formula & space group & system & theory & result \\
\hline
Cs$_2$AgRhF$_6$ & #225 & - & DFT (PBEsol) & V/N 16.9 Å³ per atom \\
MnBeZn$_2$O$_4$ & #121 & -0.8% [110] uniaxial strain & HSE06 hybrid DFT & highest spin magnetic moment among all atomic sites 4.251 Bohr magnetons; strain energy 0.322 meV atom⁻¹; σ (uniaxial, tension positive) -1.206 GPa \\
Lu$_2$C & #164 & - & PET-OMat-S (machine-learned potential) & heat of formation -0.38 eV/atom \\
ordered In$_{0.5}$Al$_{0.5}$P$_{0.5}$Sb$_{0.5}$ & #160 & +2.4% uniaxial deformation along [1$\bar{1}$00], cell otherwise fixed & r2SCAN meta-GGA & mean distance to the closest neighbouring atom 2.553 Å; minimum distance from Sb to its nearest neighbors 2.651 Å; maximum first-shell bond length around antimony 2.832 Å \\